With HISS, we obtain for an As vacancy near the interface of Al2O3 on cation-terminated In0.5Ga0.5As(001) (2.0 Å into the In0.5Ga0.5As from interface 1, the upper cation-terminated (001) face of In0.5Ga0.5As against Al2O3) (remark: one site in one model; a metastable level in HSE06; the same calculation in HSE06 missed its lab check) a transition level above valence band of In0.5Ga0.5As (+3/+2) of 0.36 eV.